[GGA-PBEsol] zinc diffusion along the coincidence-site-lattice interface between rhodium (111) and titanium-terminated TiN(111), lattices matched 16:13 by surface cells, in-plane rotation 13.9°, TiN lattice strained to fit by -0.4% and -0.4% (remark: the same calculation in r2SCAN missed its lab check; an idealized interface; metastable, as the host can rebuild around the defect): energy of the pair of substitutional Zn and a vacancy on Rh sites above the most stable state of Zn there = 1.48 eV